Calculated properties

We ran DFT-HSE06 on the (11-20) facet of Sn6Cu5Au (P-31m) (film thickness 3.6 Å) (remark: doubtful: it includes the strain energy of another functional's geometry) and found that its surface energy is 0.64 J m⁻².